Crystal	Case	Method	Remark	0 K thermochemical threshold energy [eV]
gas-phase ion-pair formation e⁻ + InH2(NMe2) → InH2⁻ + NMe2⁺ (rearranged) + e⁻	-	CCSD(T)//ωB97X-D3(BJ)	not checked against measurements	7.13
gas-phase dissociative ionization e⁻ + Cu(nacnac)(SMe2) → Cu(nacnac)⁺ + Me2S + 2 e⁻	nacnac: N,N'-dimethyl-2,4-pentanediiminato	ωB97M-V//ωB97X-D3(BJ)	not checked against measurements	7.59
gas-phase DEA reaction PH₂(NiPr₂) + e⁻ → PH(NiPr₂) + H⁻	-	B2GP-PLYP-D3(BJ)//ωB97X-D3(BJ)	not checked against measurements	2.47
gas-phase dissociative electron attachment e⁻ + TeMe(OtBu) → Te(OtBu) + CH3⁻	-	r²SCAN-D4//ωB97X-D3(BJ)	not checked against measurements	2.16
the gas-phase dissociative electron attachment e⁻ + MoO2Cl2(thf) → MoO2Cl(thf) + Cl⁻	thf: tetrahydrofuran	ωB97M-V//ωB97X-D3(BJ)	not checked against measurements	-0.32
gas-phase dissociative electron attachment e⁻ + Al(EtCp)Me2 → AlMe2⁻ + EtCp	-	CCSD(T)//ωB97X-D3(BJ)	not checked against measurements	2.42
gas-phase ion-pair formation e⁻ + ReO2(NMe2) → ReO2⁻ + NMe2⁺ (rearranged) + e⁻	-	B2GP-PLYP-D3(BJ)//ωB97X-D3(BJ)	not checked against measurements	8.02
gas-phase dissociative electron attachment e⁻ + VHEt3 → VEt3 + H⁻	-	B2GP-PLYP-D3(BJ)//ωB97X-D3(BJ)	not checked against measurements	1.75